With PBEsol, we obtain for Pd_Cu (13-fold site) in hexagonal Ni2Cu7 (space group P-62m, hexagonal) (with 7.14% palladium) a near-Fermi-level density of states (DOS, window half-width ≈ 0.4 eV) of 0.701 states/eV per atom.